Computed values

dissociative electron attachment to gas-phase SiF2ClI yielding F⁻ and SiFClI
functional: r²SCAN-D4//ωB97X-D3(BJ)
remark: not checked against measurements
thermochemical threshold energy at 0 K: 3.14 eV